| compound | case | method | remark | result |
|---|---|---|---|---|
| GaN | cadmium–vacancy complex (CdGa–VGa), net magnetization 2 μB (q = -2), 1 μB (q = -3) | HSE06 | the pair isn't bound at some charges; the carrier changes its orbital on the way; such barriers missed their lab check, and real ones can be far lower | Marcus capture barrier (electron capture at charge -2) 0.12 eV; Marcus capture barrier (hole capture at charge -3) 1.01 eV |
| F on O's site in amorphous In-Zn oxide (In:Zn = 5:1) | at an O site originally bonded to Zn at 2.07 Å, In at 2.16 Å, In at 2.19 Å, In at 2.33 Å | DD-PBE0 | a learned potential made the glass; not checked against measurements; one site in one model; includes a lasting rearrangement of the glass | Fermi level, counted upwards from the conduction band minimum, at which the ion takes two electrons and parts into a neutral O vacancy and a distant ion (charge +1) 1.18 eV |
| diffusion of the interstitial C along the Σ11 (113)[1-10] symmetric tilt grain boundary in fluorite NiSi2 | - | RPBE | not checked against measurements; some host atoms leave their sites in the lowest form | segregation energy from the same defect in bulk NiSi2 (negative if bound) -1.88 eV |
| aqueous-phase scission of the silicon–germanium bond in Si(GeH3)(OH)2-GeH3 (a molecular model for SiGe) by the F⁻ ion | associative attack at 1 molar etchant, with 2 more water molecules included explicitly | r2SCAN-D4/SMD//B3LYP-D4 | this method missed its lab check; ωB97M-V's barriers for Ge and SiGe are far above those from measured etch rates | Gibbs energy barrier at 25 °C (largest rise from the reactants or any minimum reached first) 24.5 kJ/mol; log10 of the Eyring rate per bond in s⁻¹ (25 °C, 1 mol/L of etchant) 8.5 |
| a-Si:H with C_H = 10 at.% (simulation cell: H12Si108) | one Xe atom, at one cell's bottleneck, in a ring of 15 Si atoms, centred 1.26 Å from the nearest atom of the undisturbed glass, closest contact Xe to H 2.64 Å | r2SCAN+rVV10 | not checked against measurements; a learned potential made the glass | barrier to permeation (highest point of the easiest path through the glass, relative to the free gas) 4.63 eV; barrier to diffusion (highest point of the easiest path through the glass, relative to the lowest site) 3.19 eV; zero-point correction to the barrier to permeation 0.01 eV |
| rhombohedral LaAlO3 | zinc interstitial defect (Zn_i), in the most stable geometry along its diffusion pathway | r²SCAN | rough, as the host's stress is far from linear; not checked against measurements | relaxation volume (charge +2, Fermi level at the valence band top) 17.6 Å³; relaxation volume (charge +2, Fermi level at the conduction band bottom) 15.7 Å³ |
| Pb/1H-MoTe2 monolayer with one upper-face Te monovacancy (one Pb atom, no substrate) | adsorbed from above, 62-atom sheet supercell | r2SCAN+rVV10 | - | highest filled level relative to the vacuum (on the atom's side) -4.97 eV; lowest empty level relative to the vacuum (on the atom's side) -4.36 eV |
| the aqueous cleavage of the Si-O bond of SiF-O at a corner of the cube Si8O12, whose other corners bear H (a cluster model of SiO2) by water (helped by H3PO4) | 3 further explicit waters, etchant at 1 mol/L, associative path | r2SCAN-D4/SMD//B3LYP-D4 | this method missed its lab check; the change with temperature is unreliable | log10 of the Eyring rate per bond in s⁻¹ (80 °C, 1 mol/L of etchant) 1.5; log10 of the Eyring rate per bond in s⁻¹ (160 °C, 1 mol/L of etchant) 1.5 |
| the reaction CH3CH2I* → CH2CH2I* + H* on Mo(110) precovered with 2.3 (Cp) per nm² | 1.75 nm² cell | harmonic transition-state theory on r2SCAN+rVV10//rev-vdW-DF2 | the same calculation in rev-vdW-DF2 missed its lab check on clean surfaces' barriers; an adsorbed state may be short-lived; the saddle is mainly another motion than the bond's breaking; further bonds break past the saddle | log10 of the backward rate constant in s⁻¹ (300 °C, per site at unit coverages) 11.5 |
| otherwise H-covered Si0.25Ge0.75(001)-2×1, strained to the lattice of Si (−3.0%) | reaction Ge2H6(g) → GeH3* + GeH3* (dissociative adsorption) at the two atoms of one dimer (bare Si and bare Si), 2.36 nm² cell | transition-state theory on HSE06-D3(BJ)//r2SCAN+rVV10 | r2SCAN+rVV10 missed its lab check on barriers; a lower path may exist; one random arrangement of the alloy | log10 of the rate of crossing the barrier in s⁻¹ (from the gas at 1 Torr, per free site, 300 °C) 2.3; log10 of the rate of crossing the barrier in s⁻¹ (from the gas at 1 Torr, per free site, 400 °C) 2.2; log10 of the rate of crossing the barrier in s⁻¹ (from the gas at 1 Torr, per free site, 500 °C) 2.1; log10 of the rate constant of crossing the barrier in s⁻¹ (from the adsorbed state, 300 °C) 7.3; log10 of the rate constant of crossing the barrier in s⁻¹ (from the adsorbed state, 400 °C) 8.0; log10 of the rate constant of crossing the barrier in s⁻¹ (from the adsorbed state, 500 °C) 8.6 |
| an O vacancy with added 2 H near the interface of Hf0.5Zr0.5O2/SiO2 on Si(001) | 0.1 Å into the amorphous Hf0.5Zr0.5O2 from interface 2, the first interface of SiO2 with Hf0.5Zr0.5O2 | HSE06 | one site in one model; shallow levels aren't counted; includes a wider rearrangement of the stack | stable charge with the Fermi level at the VBM of Si 2 e; stable charge with the Fermi level at the CBM of Si 0.00 e |
| bare anatase-phase TiO2 (101) substrate | N atom (bonded to H and 2 C; donating an H bond to O) of intact adsorbed pyrrole, surface coverage 0.86 nm⁻² | r2SCAN on r2SCAN+rVV10 geometries | - | Bader charge of N (ground state) -1.37 e; Bader charge of N (with the core hole, counting its charge) -1.26 e; adsorbate's gain of Bader electrons with the core hole (which overstates the charge transfer) 0.13 |